{"compound": "MnRu3B2C2", "space_group": "P-6m2, No. 187", "method": "DFT-PBE", "mean density of states in a window of roughly ±0.2 eV centred on E_F [states/eV per atom]": 0.725}
{"compound": "K4BiAsO5", "space_group": "Amm2, No. 38", "method": "rev-vdW-DF2", "heat of formation [eV/atom]": -1.5}